DFT results

Q: What does r2SCAN, from the Fermi surface give for MgAlB4 (Cmmm)?
A: The average plasma frequency is 5.30 eV.

Q: What does r2SCAN, from the Fermi surface give for AgZn3 (P6_3/mmc)?
A: The average plasma frequency is 8.85 eV.